First-principles data

1. gaseous Co(NH2)2⁺, quintet, cation of: diamidocobalt: ωB97X-D3(BJ) Co-N distance (center to ligand) 1.817 Å, N-Co-N angle 180 degrees
2. gaseous Co(acnac)2, acnac: 4-methylamino-3-penten-2-onato: PBE0-D3(BJ) (remark: a ground state's spin is unsure) Co-N distance (centre to ligand) 1.962 Å, Co-O distance (centre to ligand) 1.926 Å, intrinsic atomic orbital charge on the central Co 1.29 e, Bader charge on the central Co 1.32 e
3. gaseous Co(NH2)(chd)⁺, quartet, cation of: amido(1,3-cyclohexadiene)cobalt: ωB97X-D3(BJ) (remark: a ground state's spin is unsure) Co-N distance 1.784 Å, shortest Co-C distance (center to ligand) 2.236 Å, longest Co-C distance (center to ligand) 2.694 Å, N-Co-chd angle 158 degrees
4. ligand exchange between Co(CH2CHCH2)(CO)3 and SiH3N(CH3)2 to give Co(N(CH3)2)(CO)3 and SiH3CH2CHCH2 in the gas phase: ωB97X-D3(BJ) (remark: a ground state's spin is unsure) Co-N distance (new bond in the first product) 1.85 Å, Co-N Mayer bond order (new bond in the first product) 0.86, Hirshfeld charge on the Co in the first product 0.07 e